With HSE06 on r²SCAN geometries, we obtain for an O atom (bonded to 2 In and 2 Ga at 1.83 to 2.33 Å) in amorphous In-Ga-O with In:Ga = 1:2 (defect-free, quenched sample 3) (remark: such values missed their lab check; a learned potential made the glass) a ¹⁷O quadrupole coupling constant (C_Q) of -2.39 MHz. Calculations on one impact of a neutral 50 eV Ar atom on α-quartz SiO₂(0001) with 9.7 geminal silanols per nm² after 6.3 OH per nm² were exchanged for Cl (incident along the normal, aimed at a point 0.1 Å from the highest Si atom, on a line that passes 1.97 Å from Cl 2.7 Å above the top and 1.32 Å from H 1.7 Å above the top, slab at 0 K) with r²SCAN molecular dynamics (remark: not checked against measurements; a longer run might end differently; one trajectory, not a mean) yield a count of broken slab bonds among the remaining atoms after relaxation of 3 and a number of bonds created between the surviving slab atoms after relaxation of 3. Calculations on a surface O atom (bonded to 2 Hf, and to Ti of the adsorbate; 0.2 Å below the adsorbate-free surface's top heavy atom) beside intact adsorbed TiCl4 on monoclinic HfO₂ with a fluorinated (001) face carrying bridging fluorine at an areal density of 7.6 nm⁻² (coverage 0.95 per nm²) with r²SCAN+rVV10 (remark: one of several forms of this termination; the surface is metastable, as it has a lower form) yield a shortest O-Hf bond distance of 2.07 Å, a longest O-Hf bond distance of 2.08 Å and a surface–adsorbate O–Ti bond length of 1.90 Å. With harmonic transition-state theory on optB88-vdW//rev-vdW-DF2, we obtain for cleavage of AlCl₂* into AlCl* + Cl* on a D0₂₃ ZrAl₃(110) slab terminated by Al (remark: the same calculation in rev-vdW-DF2 missed its lab check on barriers) a log₁₀ of the forward rate constant kf (s⁻¹) at 200 °C of 9.9, a log₁₀ of the forward rate constant kf (s⁻¹) at 300 °C of 10.4, a log₁₀ of the forward rate constant kf (s⁻¹) at 400 °C of 10.7 and a lg(k_rev/s⁻¹) at 300 °C, site-normalised, unit coverages of 11.3. With RPBE + harmonic transition-state theory on rescaled r²SCAN geometries and vibrations, we obtain for Br hopping between interstitial positions in Ta (space group Im3̄m) (under 1 bar each of HBr and H2, as if the solution stayed dilute and no compound formed) (remark: not checked against measurements) a log10 permeability in atoms/(m·s) at 100 °C of -55.9, a log10 permeability in atoms/(m·s) at 400 °C of -23.6 and a log10 permeability in atoms/(m·s) at 800 °C of -8.5. Calculations on the N_O-V_O associate in α-Al₂O₃ (net spin 0 μB at charge +3 and 1 μB at charge +2, in a metastable form at charge +2) with HISS (remark: it has rearranged away from the named sites) yield a mass-weighted structural difference ΔQ = (Σ mi ΔR_i²)^½ between charge states +3 and +2 of 6.18 amu^½ Å and a maximum displacement of any atom between the q = +3 and q = +2 geometries of 1.36 Å. With rev-vdW-DF2, we obtain for Ir(acac)(CO)₂ on the Ir(111) surface with a preadsorbed Zn coverage of 15.5 nm⁻² (1.61 nm² cell, acac: acetylacetonate) (remark: this method missed its lab check on clean surfaces; it binds differently on the clean surface) a change in E_ads with respect to the pristine surface (positive = less strongly bound) of 2.12 eV. Calculations on the aqueous cleavage of the Si-O bond of Si(OH)2-O in the ring Si(OH)2O(SiH2O)4 (a cluster model of SiO2) by HO2⁻ (keeping its O-O bond) (3 further explicit waters, etchant at 1 mol/L, associative path) with PBE0-D3(BJ)/SMD//B3LYP-D4 (remark: this method missed its lab check; the change with temperature is unreliable) yield a log10 of the pseudo-first-order Eyring rate constant per bond in s⁻¹ at 80 °C and 1 mol/L etchant of 3.9.